Computed values

We ran r2SCAN+rVV10 on a surface Ti atom (bonded to 2 H and 8 Si, and to C of the adsorbate; level with the adsorbate-free surface's top heavy atom) beside reacted Sn(NMe2)4 (split into C2H6NSn (on Si and Ti), 2 × C2H6N (on Ti) and C2H6N (on Si)) on clean C54-TiSi2(001) (areal coverage of 0.64 per square nanometer) (remark: the thin slab distorts; the surface is metastable, as it has a lower form; other products may be lower) and found that its minimum bond distance r_min(Ti–H) is 2.13 Å, its maximum Ti–H bond length is 2.20 Å, its minimum bond distance r_min(Ti–Si) is 2.58 Å, its maximum Ti–Si bond length is 2.86 Å and its Ti–C(ads) bond length is 2.61 Å.